Calculated properties

formula & symmetry & theory & remark & mixing energy relative to LiInTa2N4 and LiInNb2N4 in the I-4m2 structure [meV per atom] \\
\hline
Li2In2Ta3NbN8 & No. 21 & GGA-PBE & doubtful: it includes the strain energy of another functional's geometry & -13.38 \\